interface between two Si-terminated fluorite CoSi2(111) slabs with 3.3 interfacial O atoms per nm², lower layer first, close-packed directions parallel, aligned electrodes; DFT-r2SCAN (remark: this method missed its lab check; an idealized interface; a lower structure may exist); work of separation (at the weakest cut) 2.77 J/m²